DFT results

| compound | system | functional | remark | result |
|---|---|---|---|---|
| the reaction Rh(acac)(cod)* → Rh(CH3C(O)CHC(CH2)O)(cod)* + H* on Rh(211) | acac: acetylacetonate, cod: 1,5-cyclooctadiene | r2SCAN+rVV10//rev-vdW-DF2 | the same calculation in rev-vdW-DF2 missed its lab check; the slab's lower magnetic state isn't used | transition-state energy relative to the adsorbed reactant 0.38 eV; TS energy vs. gas-phase reactant -3.87 eV |
| the reaction Ru(C6H6)(tmm)* → Ru(cyclo[CCHCHCHCHCH])(tmm)* + H* on Ru(0001) precovered with 10.1 H per nm² | 1.59 nm² cell, tmm: trimethylenemethane | optB88-vdW//rev-vdW-DF2 | the same calculation in rev-vdW-DF2 missed its lab check on clean surfaces' barriers; the barrier may be too high, as the path starts above the reactants' lowest state; the search may have missed a lower arrangement of the layer | transition-state energy relative to the adsorbed reactant 0.70 eV; transition-state destabilization relative to the clean surface, both energies referenced to the gas (positive = less stable) 0.18 eV |
| reaction MoO2(acac)2* → MoO2(CH3C(O)CC(CH3)O)(acac)* + H* on Mo(110) precovered with 9.1 CO per nm² | 1.75 nm² cell, acac: acetylacetonate | RPBE//rev-vdW-DF2 | the reactant is unbound in this method, so this means little | transition-state energy relative to the adsorbed reactant 1.50 eV |
| elementary step (CH3)2NNH2* → CH3N(CH2)NH2* + H* on Ir(111) precovered with 1.9 cyclopentadienyl groups per nm² | in-plane cell area 1.61 nm² | rev-vdW-DF2 | this method missed its lab check on clean surfaces' barriers; the layer has a lower arrangement that the search missed | transition-state energy relative to the adsorbed reactant 0.77 eV |